| crystal | symmetry | method | remark | result |
|---|---|---|---|---|
| normal spinel zinc orthostannate | - | HSEsol+SOC | - | average volume per atom 11.2 A^3/atom |
| cubic La₂NiZn | No. 225 | PET-OMat-S (machine-learned potential) | without LO-TO splitting | ω_max(Γ) 129 cm-1 |
| hexagonal InPd | No. 194 | HSE06 | - | DOS near E_F (about ±0.2 eV) 0.310 states/eV per atom; ⟨v_F⟩ 10.35 10⁵ m/s |
| cubic Al₄TaY | No. 216 | BEEF-vdW | - | average volume per atom 17.8 A^3/atom |